Ag2CaSSe3Si in Cm was studied in PBEsol, where its formation energy equals -0.69 eV per atom.
Within PET-MAD-S 1.6 (machine-learned potential), Li2InYSe4 in P2/m is found to have a formation energy of -1.47 eV per atom.
TiW2Ir in P42/mmc was studied in LDA, where its formation energy equals -0.32 eV per atom.
YHf2Rh3 in P4/mmm was studied in r2SCAN+SOC, where its formation energy equals -0.92 eV per atom.